Calculations on an In atom (bonded to 5 O; 2.63 Å from the defect) at an O vacancy (charge +2; the missing O was bonded to 2 In and 1 Ga; nearest metals Ga at 2.0 Å, In at 2.2 Å, In at 2.6 Å, In at 3.0 Å and Ga at 3.4 Å) in indium gallium oxide (amorphous, 2 In per 1 Ga) with DFT-r2SCAN (remark: not checked against measurements; a learned potential made the glass; without the cell's charged background, about 0.2 eV higher per unit of positive charge; with the core hole its sign may differ) yield an initial-state In 1s binding energy relative to the average for indium in the defect-free film of 0.14 eV and an In 1s binding energy shift in the initial-state approximation, relative to the same atom without the defect of 0.09 eV.

Calculations on an In atom (bonded to 5 O; to 4 O without the defect; 2.58 Å from the defect) at an O vacancy holding two H (charge +2; as one H on metal and a hydroxyl; the missing O was bonded to 1 In and 2 Ga; nearest metals Ga at 1.9 Å, In at 1.9 Å, Ga at 3.1 Å, Ga at 3.2 Å and Ga at 3.6 Å) in amorphous indium gallium zinc oxide with an atomic ratio of In:Ga:Zn = 2:3:1 with DFT-r2SCAN (remark: not checked against measurements; a learned potential made the glass; includes a lasting rearrangement of the glass; without the cell's charged background, about 0.2 eV higher per unit of positive charge; with the core hole its sign may differ) yield an initial-state In 1s binding energy relative to the average for indium in the defect-free film of 0.06 eV and an In 1s binding energy shift in the initial-state approximation, relative to the same atom without the defect of -0.23 eV.

With DFT-r2SCAN, we obtain for an In atom (bonded to 6 O; 3.08 Å from the defect) at an O vacancy (charge +2; the missing O was bonded to 4 In; nearest metals In at 2.4 Å, In at 2.4 Å, In at 2.4 Å, In at 2.5 Å and In at 3.1 Å) in amorphous In<sub>2</sub>O<sub>3</sub> (a-In<sub>2</sub>O<sub>3</sub>) (remark: not checked against measurements; a learned potential made the glass; without the cell's charged background, about 0.2 eV higher per unit of positive charge; with the core hole its sign may differ) an initial-state In 1s binding energy relative to the average for indium in the defect-free film of -0.06 eV and an In 1s binding energy shift in the initial-state approximation, relative to the same atom without the defect of 0.05 eV.

With DFT-r2SCAN, we obtain for an In atom (with a share of the trapped electrons; neighbours O at 2.14, 2.22, 2.24 and 2.46 Å; nearest metal Zn at 2.69 Å; 2.37 Å from the defect) at an O vacancy (charge 0; the missing O was bonded to 1 In and 3 Zn; nearest metals Zn at 1.7 Å, In at 2.4 Å, Zn at 2.4 Å, Zn at 2.7 Å and Zn at 3.0 Å) in indium zinc oxide (amorphous, 1 In per 2 Zn) (remark: not checked against measurements; a learned potential made the glass; with the core hole its sign may differ) an initial-state In 1s binding energy relative to the average for indium in the defect-free film of 0.51 eV and an In 1s binding energy shift in the initial-state approximation, relative to the same atom without the defect of 0.23 eV.

With DFT-r2SCAN, we obtain for an In atom (bonded to 5 O; 3.42 Å from the defect) at an O vacancy (charge +2; the missing O was bonded to 1 In and 2 Ga; nearest metals Ga at 1.7 Å, In at 2.4 Å, Ga at 2.9 Å, Ga at 3.0 Å and In at 3.4 Å) in amorphous indium gallium zinc oxide with an atomic ratio of In:Ga:Zn = 3:2:1 (remark: not checked against measurements; a learned potential made the glass; includes a lasting rearrangement of the glass; without the cell's charged background, about 0.2 eV higher per unit of positive charge; with the core hole its sign may differ) an initial-state In 1s binding energy relative to the average for indium in the defect-free film of 0.02 eV and an In 1s binding energy shift in the initial-state approximation, relative to the same atom without the defect of 0.05 eV.

Calculations on an In atom (bonded to 5 O; to 4 O without the defect; 3.74 Å from the defect) at an O vacancy with one H 3.3 Å away (charge -1; as H on metal; the missing O was bonded to 3 In and 1 Zn; the metals nearest to the vacant site are In at 1.8 Å, In at 1.9 Å, In at 2.0 Å, In at 3.4 Å and In at 3.5 Å) in indium zinc oxide (amorphous, 2 In per 1 Zn) with DFT-r2SCAN (remark: not checked against measurements; a learned potential made the glass; metals trap two of the electrons, and in HSE06 such forms are almost never as stable as charge +1; without the cell's charged background, about 0.2 eV higher per unit of positive charge; with the core hole its sign may differ) yield an initial-state In 1s binding energy relative to the average for indium in the defect-free film of -0.14 eV and an In 1s binding energy shift in the initial-state approximation, relative to the same atom without the defect of -0.49 eV.

Calculations on an In atom (bonded to 6 O; 2.73 Å from the defect) at an O vacancy with one H 2.2 Å away (charge -1; as H on metal; the missing O was bonded to 2 In and 1 Zn; the metals nearest to the vacant site are In at 1.6 Å, In at 1.8 Å, Zn at 2.3 Å, In at 3.2 Å and In at 3.3 Å) in indium zinc oxide (amorphous, 1 In per 1 Zn) with DFT-r2SCAN (remark: not checked against measurements; a learned potential made the glass; the structure isn't a minimum in HSE06; it may ionize in a larger cell; metals trap two of the electrons, and in HSE06 such forms are almost never as stable as charge +1; without the cell's charged background, about 0.2 eV higher per unit of positive charge; with the core hole its sign may differ) yield an initial-state In 1s binding energy relative to the average for indium in the defect-free film of -0.49 eV and an In 1s binding energy shift in the initial-state approximation, relative to the same atom without the defect of 0.14 eV.

With DFT-r2SCAN, we obtain for an In atom (bonded to 5 O; 3.92 Å from the defect) at interstitial H (charge -1; as H on metal; nearest metals In at 1.8 Å, In at 1.9 Å, In at 2.1 Å, Zn at 3.1 Å and In at 3.4 Å) in indium zinc oxide (amorphous, 5 In per 1 Zn) (remark: not checked against measurements; a learned potential made the glass; the structure isn't a minimum in HSE06; usually not the lowest form at this charge; without the cell's charged background, about 0.2 eV higher per unit of positive charge; with the core hole its sign may differ) an initial-state In 1s binding energy relative to the average for indium in the defect-free film of 0.36 eV and an In 1s binding energy shift in the initial-state approximation, relative to the same atom without the defect of 0.07 eV.

With DFT-r2SCAN, we obtain for an In atom (bonded to 5 O and 1 H; to 6 O without the defect; 2.31 Å from the defect) at an O vacancy holding one H (charge +1; as H on metal; the missing O was bonded to 3 In and 1 Ga; nearest metals Ga at 1.9 Å, In at 2.1 Å, In at 2.3 Å, In at 2.7 Å and In at 3.6 Å) in amorphous In-Ga oxide (In:Ga = 1:2) (remark: not checked against measurements; a learned potential made the glass; without the cell's charged background, about 0.2 eV higher per unit of positive charge; with the core hole its sign may differ) an initial-state In 1s binding energy relative to the average for indium in the defect-free film of 0.17 eV and an In 1s binding energy shift in the initial-state approximation, relative to the same atom without the defect of 0.17 eV.

Calculations on an In atom (bonded to 6 O; 3.73 Å from the defect) at an O vacancy holding one H (charge -1; as H on metal; the missing O was bonded to 1 In, 1 Ga and 1 Zn; nearest metals Ga at 1.5 Å, Zn at 1.9 Å, In at 2.0 Å, Zn at 3.4 Å and Zn at 3.7 Å) in amorphous indium gallium zinc oxide with an atomic ratio of In:Ga:Zn = 2:1:2 with DFT-r2SCAN (remark: not checked against measurements; a learned potential made the glass; it may ionize in a larger cell; metals trap two of the electrons, and in HSE06 such forms are almost never as stable as charge +1; without the cell's charged background, about 0.2 eV higher per unit of positive charge; with the core hole its sign may differ) yield an initial-state In 1s binding energy relative to the average for indium in the defect-free film of -0.05 eV and an In 1s binding energy shift in the initial-state approximation, relative to the same atom without the defect of 0.03 eV.

Calculations on an In atom (bonded to 5 O; to 6 O without the defect; 2.28 Å from the defect) at an O vacancy (charge +2; the missing O was bonded to 2 In and 1 Zn; nearest metals Zn at 2.2 Å, In at 2.3 Å, In at 2.9 Å, Ga at 3.0 Å and In at 3.6 Å) in amorphous indium gallium zinc oxide with an atomic ratio of In:Ga:Zn = 10:1:1 with DFT-r2SCAN (remark: not checked against measurements; a learned potential made the glass; without the cell's charged background, about 0.2 eV higher per unit of positive charge; with the core hole its sign may differ) yield an initial-state In 1s binding energy relative to the average for indium in the defect-free film of 0.12 eV and an In 1s binding energy shift in the initial-state approximation, relative to the same atom without the defect of 0.13 eV.

With DFT-r2SCAN, we obtain for an In atom (bonded to 5 O and 1 H; to 6 O without the defect; 1.96 Å from the defect) at an O vacancy holding one H (charge +1; as H on metal; the missing O was bonded to 1 In, 1 Ga and 1 Zn; nearest metals Zn at 1.9 Å, In at 2.2 Å, In at 3.0 Å, Zn at 3.1 Å and Zn at 3.1 Å) in amorphous indium gallium zinc oxide with an atomic ratio of In:Ga:Zn = 2:1:3 (remark: not checked against measurements; a learned potential made the glass; includes a lasting rearrangement of the glass; without the cell's charged background, about 0.2 eV higher per unit of positive charge; with the core hole its sign may differ) an initial-state In 1s binding energy relative to the average for indium in the defect-free film of 0.32 eV and an In 1s binding energy shift in the initial-state approximation, relative to the same atom without the defect of 0.26 eV.

Calculations on an In atom (bonded to 6 O; 3.02 Å from the defect) at interstitial H (charge -1; as H on metal; nearest metals Ga at 1.6 Å, Ga at 2.9 Å, In at 2.9 Å, In at 3.0 Å and Ga at 3.2 Å) in indium gallium oxide (amorphous, 3 In per 1 Ga) with DFT-r2SCAN (remark: not checked against measurements; a learned potential made the glass; usually not the lowest form at this charge; without the cell's charged background, about 0.2 eV higher per unit of positive charge; with the core hole its sign may differ) yield an initial-state In 1s binding energy relative to the average for indium in the defect-free film of -0.16 eV and an In 1s binding energy shift in the initial-state approximation, relative to the same atom without the defect of 0.00 eV.

With DFT-r2SCAN, we obtain for an In atom (bonded to 6 O; 3.92 Å from the defect) at interstitial H (charge +1; as a hydroxyl; nearest metals In at 2.5 Å, Ga at 2.5 Å, Zn at 2.9 Å, In at 2.9 Å and In at 3.1 Å) in amorphous indium gallium zinc oxide with an atomic ratio of In:Ga:Zn = 5:1:3 (remark: not checked against measurements; a learned potential made the glass; includes a lasting rearrangement of the glass; without the cell's charged background, about 0.2 eV higher per unit of positive charge; with the core hole its sign may differ) an initial-state In 1s binding energy relative to the average for indium in the defect-free film of -0.38 eV and an In 1s binding energy shift in the initial-state approximation, relative to the same atom without the defect of 0.07 eV.

With DFT-r2SCAN, we obtain for an In atom (bonded to 6 O; to 5 O without the defect; 2.63 Å from the defect) at interstitial H (charge -1; as a hydroxyl; nearest metals Zn at 2.3 Å, Zn at 2.3 Å, Zn at 2.6 Å, In at 2.6 Å and In at 2.6 Å) in indium zinc oxide (amorphous, 1 In per 5 Zn) (remark: not checked against measurements; a learned potential made the glass; metals trap two of the electrons, and in HSE06 such forms are almost never as stable as charge +1; without the cell's charged background, about 0.2 eV higher per unit of positive charge; with the core hole its sign may differ) an initial-state In 1s binding energy relative to the average for indium in the defect-free film of 0.04 eV and an In 1s binding energy shift in the initial-state approximation, relative to the same atom without the defect of -0.17 eV.

With DFT-r2SCAN, we obtain for an In atom (bonded to 5 O; to 6 O without the defect; 2.65 Å from the defect) at an O vacancy (charge +2; the missing O was bonded to 1 In and 3 Zn; nearest metals Zn at 2.2 Å, Zn at 2.4 Å, Zn at 2.4 Å, In at 2.6 Å and Zn at 3.1 Å) in indium zinc oxide (amorphous, 1 In per 3 Zn) (remark: not checked against measurements; a learned potential made the glass; without the cell's charged background, about 0.2 eV higher per unit of positive charge; with the core hole its sign may differ) an initial-state In 1s binding energy relative to the average for indium in the defect-free film of 0.33 eV and an In 1s binding energy shift in the initial-state approximation, relative to the same atom without the defect of 0.33 eV.

With DFT-r2SCAN, we obtain for an In atom (bonded to 6 O; 3.71 Å from the defect) at an O vacancy holding one H (charge +1; as H on metal; the missing O was bonded to 4 In; nearest metals In at 2.1 Å, In at 2.2 Å, In at 2.6 Å, In at 2.6 Å and In at 3.7 Å) in amorphous In-Ga-Zn oxide (In:Ga:Zn = 3:1:1) (remark: not checked against measurements; a learned potential made the glass; without the cell's charged background, about 0.2 eV higher per unit of positive charge; with the core hole its sign may differ) an initial-state In 1s binding energy relative to the average for indium in the defect-free film of 0.13 eV and an In 1s binding energy shift in the initial-state approximation, relative to the same atom without the defect of -0.01 eV.

Calculations on an In atom (with a share of the trapped electrons; neighbours O at 2.05, 2.18 and 2.21 Å; nearest metal In at 2.90 Å; 2.69 Å from the defect) at an O vacancy holding one H (charge -1; as H on metal; the missing O was bonded to 1 In and 2 Zn; nearest metals Zn at 1.9 Å, Zn at 2.0 Å, In at 2.4 Å, In at 2.7 Å and Zn at 2.8 Å) in amorphous In-Ga-Zn oxide (In:Ga:Zn = 5:1:6) with DFT-r2SCAN (remark: not checked against measurements; a learned potential made the glass; metals trap two of the electrons, and in HSE06 such forms are almost never as stable as charge +1; without the cell's charged background, about 0.2 eV higher per unit of positive charge; with the core hole its sign may differ) yield an initial-state In 1s binding energy relative to the average for indium in the defect-free film of 0.81 eV and an In 1s binding energy shift in the initial-state approximation, relative to the same atom without the defect of 0.20 eV.

Calculations on an In atom (neighbours O at 2.06, 2.10, 2.14, 2.19 and 2.45 Å; nearest metal In at 3.09 Å; 2.26 Å from the defect) at an O vacancy (charge +2; the missing O was bonded to 3 In; nearest metals In at 2.3 Å, In at 2.5 Å, In at 2.8 Å, In at 3.0 Å and In at 3.1 Å) in amorphous In-Ga-Zn oxide (In:Ga:Zn = 4:1:1) with DFT-r2SCAN (remark: not checked against measurements; a learned potential made the glass; without the cell's charged background, about 0.2 eV higher per unit of positive charge; with the core hole its sign may differ) yield an initial-state In 1s binding energy relative to the average for indium in the defect-free film of 0.75 eV and an In 1s binding energy shift in the initial-state approximation, relative to the same atom without the defect of 0.70 eV.

Calculations on an In atom (bonded to 5 O; 3.24 Å from the defect) at an O vacancy with one H 2.1 Å away (charge -1; as H on metal; the missing O was bonded to 1 Ga and 3 Zn; the metals nearest to the vacant site are Ga at 1.7 Å, Zn at 1.8 Å, Zn at 2.0 Å, Zn at 2.6 Å and Zn at 2.7 Å) in amorphous InGaZnO<sub>4</sub> generated with a cooling rate of 270 K/ps with DFT-r2SCAN (remark: not checked against measurements; a learned potential made the glass; it may ionize in a larger cell; metals trap two of the electrons, and in HSE06 such forms are almost never as stable as charge +1; includes a lasting rearrangement of the glass; without the cell's charged background, about 0.2 eV higher per unit of positive charge; with the core hole its sign may differ) yield an initial-state In 1s binding energy relative to the average for indium in the defect-free film of 0.06 eV and an In 1s binding energy shift in the initial-state approximation, relative to the same atom without the defect of 0.00 eV.

With DFT-r2SCAN, we obtain for an In atom (neighbours O at 2.09, 2.10, 2.16, 2.17, 2.27 and 2.60 Å; nearest metal Zn at 3.08 Å) in amorphous indium gallium zinc oxide with an atomic ratio of In:Ga:Zn = 1:4:1 (pristine, quenched model 4) (remark: not checked against measurements; a learned potential made the glass) an initial-state In 1s binding energy relative to the average for indium in the defect-free film of -0.11 eV.